DFT results

r2SCAN+rVV10 predicts that tetragonal Rb$_{2}$TlF$_{3}$ (I4/mmm, No. 139) has an enthalpy of formation of -2.56 eV atom⁻¹.
r2SCAN+rVV10 gives orthorhombic NaLi$_{3}$I$_{4}$ (Pca2$_{1}$, No. 29) an enthalpy of formation of -1.36 eV atom⁻¹.